Computed values

Al6 C3 N2 in R-3m, No. 166
functional: r²SCAN
net magnetization: 0.00 μB/atom

Ag1 Cd1 In1 Se3 in I-42d, No. 122
functional: r2SCAN+rVV10
volumetric mass density: 5.69 g/cc
decomposition energy (negative if stable): 3 meV per atom
cohesive energy E_c: 3.11 eV/atom

Co2 N1 Zr4 in Fd-3m, No. 227
functional: r²SCAN
formation energy: -0.72 eV/atom

B2 Pt13 in P-1, No. 2, oxygen at an interstitial site (O_i)
functional: r²SCAN
binding energy (BE) of one additional O atom: -0.73 eV
change in cell volume induced by one extra oxygen atom: 10.3 Å³
net spin moment change of the simulation cell after inserting one oxygen atom: 0.00 Bohr magnetons